Simulation summary

LaRu2In2B in P4/mmm, No. 123
functional: LDA
density of states within about 0.2 eV of the Fermi level: 0.359 states/eV per atom

Sr2Pt3AuSn4 in P-4m2, No. 115
functional: SCAN
remark: doubtful
density of states within about 0.2 eV of the Fermi level: 0.381 states/eV per atom

Pt2GeSi in P4/nmm, No. 129, with the lattice vectors of Ni2GeSi
functional: r2SCAN
density of states within about 0.2 eV of the Fermi level: 0.096 states/eV per atom

CoPd5 in Cmmm, No. 65, at a pressure of 2.5 GPa
functional: LDA (VWN)
density of states within about 0.2 eV of the Fermi level: 1.500 states/eV per atom
spin polarisation near the Fermi level: -52.64 %
largest spin moment on one atom: 2.126 μB

PtGa in Pm-3m
functional: mBEEF
density of states within about 0.2 eV of the Fermi level: 0.369 states/eV per atom
mean Fermi velocity: 8.526 10⁵ m/s

NbTiMoS6 in P3m1, No. 156, biaxially strained by -2% in the (0001) plane
functional: r2SCAN+D3(BJ)
remark: doubtful: the average over energy may be far from the value at the Fermi level itself, and can even change the other way
density of states within about 0.2 eV of the Fermi level: 0.385 states/eV per atom

Ca3Au2AgAl3 in P-62m, on the lattice of Ca3Au2AgIn3
functional: r2SCAN
remark: doubtful
density of states within about 0.2 eV of the Fermi level: 0.504 states/eV per atom

Ti3Rh2Cu2Al in Pmm2, No. 25, biaxially strained by +0.8% in the (001) plane
functional: LAK
density of states within about 0.2 eV of the Fermi level: 0.810 states/eV per atom

VGe in P213, No. 198
functional: PBEsol
density of states within about 0.2 eV of the Fermi level: 0.533 states/eV per atom
shear modulus (Hill average): 85.75 GPa
Young's modulus (Hill average): 220.5 GPa
elastic constant C11: 303.7 GPa
elastic constant C12: 105.6 GPa
elastic constant C44: 77.88 GPa

Pt5CuSi in P4/mmm, No. 123
functional: r2SCAN
density of states within about 0.2 eV of the Fermi level: 0.727 states/eV per atom
shear modulus (Hill average): 76.58 GPa
Young's modulus (Hill average): 206.9 GPa
elastic constant C11: 315.0 GPa
elastic constant C12: 212.0 GPa
elastic constant C13: 182.8 GPa

CuHf in Pm-3m
functional: LDA
density of states within about 0.2 eV of the Fermi level: 1.340 states/eV per atom
mean Fermi velocity: 2.823 10⁵ m/s
largest spin moment on one atom: 0.000 μB

Pt6GaGe in I-42m, No. 121, biaxially strained by +0.8% in the (001) plane
functional: HSE06
density of states within about 0.2 eV of the Fermi level: 0.401 states/eV per atom
energy relative to the unstrained cell: 1.208 meV/atom
mean in-plane stress, positive in tension: 1.713 GPa

La4RhAu2In in R-3m
functional: rMS-RPBEl
density of states within about 0.2 eV of the Fermi level: 0.646 states/eV per atom

ZrIr7 in Fm-3m, No. 225, +2% [110] uniaxial strain, lateral dimensions fixed
functional: PBEsol
density of states within about 0.2 eV of the Fermi level: 0.759 states/eV per atom
energy relative to the unstrained cell: 10.80 meV/atom
uniaxial stress, positive in tension: 11.54 GPa

PbSiGe2 in Amm2, +1.6% uniaxial strain along [100], other dimensions held
functional: OFR2
density of states within about 0.2 eV of the Fermi level: 0.071 states/eV per atom

Zr2FeSi2 in C2/m, No. 12
functional: r2SCAN+rVV10
density of states within about 0.2 eV of the Fermi level: 0.482 states/eV per atom

Rh3Ni7 in C2/m, No. 12
functional: r2SCAN
density of states within about 0.2 eV of the Fermi level: 1.135 states/eV per atom
spin polarisation near the Fermi level: -65.31 %
largest spin moment on one atom: 0.878 μB

AgCu2Sb4 in R-3m, No. 166
functional: r2SCAN+SOC
remark: doubtful
density of states within about 0.2 eV of the Fermi level: 0.478 states/eV per atom

TiCu2Ga in Fm-3m, No. 225
functional: GAM
density of states within about 0.2 eV of the Fermi level: 0.446 states/eV per atom
mean Fermi velocity: 4.714 10⁵ m/s
shear modulus (Hill average): 64.23 GPa
Young's modulus (Hill average): 163.9 GPa
elastic constant C11: 154.1 GPa
elastic constant C12: 105.9 GPa

Rh3NiAl6 in Amm2, No. 38, at a pressure of 4 GPa
functional: rev-vdW-DF2
density of states within about 0.2 eV of the Fermi level: 0.438 states/eV per atom

Cd2HgS3 in I4/mmm, No. 139
functional: r2SCAN
density of states within about 0.2 eV of the Fermi level: 0.157 states/eV per atom

Y2ZnIn in P4/mmm, No. 123
functional: HSE12
density of states within about 0.2 eV of the Fermi level: 0.433 states/eV per atom
mean Fermi velocity: 5.317 10⁵ m/s

CmO2 in Fm-3m, -1.5% biaxial strain in the (111) plane
functional: r2SCAN
remark: doubtful
density of states within about 0.2 eV of the Fermi level: 0.575 states/eV per atom
mean Fermi velocity: 2.024 10⁵ m/s
spin polarisation near the Fermi level: 100 %

K2NaUF6 in Fm-3m
functional: PBEsol+SOC
remark: doubtful
density of states within about 0.2 eV of the Fermi level: 0.609 states/eV per atom